Computed values

[r2SCAN] AlAs (F-43m) with Sn on 1.56% of the Al sites (3.4×10²⁰ cm⁻³), periodic array of neutral dopants, at the undoped r2SCAN lattice (remark: not checked against measurements): ⟨Δa/a⟩ expected on full cell relaxation = 0.107 %, solute lattice expansion coefficient (linear strain per solute number density) = 3.15 Å^3, calculated lattice-strain contribution to the doping-induced band gap change = 0.005 eV